Simulation summary

formula	space group	case	experimental value	functional	remark	result
NaV2O5	Pmmn, orthorhombic	-	-	PBE+U	-	largest local spin magnetic moment μ_spin 0.639 Bohr magnetons
SrMn2O5	C2, monoclinic	-	-	DFT-r2SCAN	-	largest local spin magnetic moment μ_spin 3.000 Bohr magnetons
MnCl2	Fm-3m, cubic	-	-	rSCAN	not the ground state	largest local spin magnetic moment μ_spin 4.616 Bohr magnetons
Ba3Ru2MnO9	P6_3/mmc, hexagonal	-	-	DFT-r2SCAN	-	largest local spin magnetic moment μ_spin 4.330 Bohr magnetons
KCrSe2	R-3m, rhombohedral	+1% biaxial strain in the (0001) plane	-	DFT-PBE	-	largest local spin magnetic moment μ_spin 3.053 Bohr magnetons; strain energy per atom 1.336 meV atom⁻¹; half-trace of the in-plane stress tensor (compression negative) 0.934 GPa
ScCuCr2S4	P4/mmm, tetragonal	-	-	RPBE	-	largest local spin magnetic moment μ_spin 0.782 Bohr magnetons
siderite (FeCO3)	-	-	ordered moment 5 μB (calcite type, for Fe, neutron diffraction)	DFT-HSE06	-	largest local spin magnetic moment μ_spin 3.704 Bohr magnetons
Rb3Mn2NiF9	P63/mmc	-	-	DFT-r2SCAN	-	largest local spin magnetic moment μ_spin 4.580 Bohr magnetons